DFT results

When the Ag-Zn-Ga compound Ag2ZnGa (space group #69) is calculated with DFT (PBEsol), the electronic DOS in a window of about ±0.4 eV centered on the Fermi energy is 0.278 states/eV per atom and the largest normal-mode wavenumber at the simulation cell's Brillouin-zone center is 182.2 cm-1.
We ran DFT-LDA on the Co-Ir-Ni compound Co4Ir2Ni3 (space group #12) and found that its electronic DOS in a window of about ±0.4 eV centered on the Fermi energy is 1.667 states/eV per atom, its spin polarisation near the Fermi level is -6.45 % and its largest local magnetic moment (spin contribution) is 0.470 μB.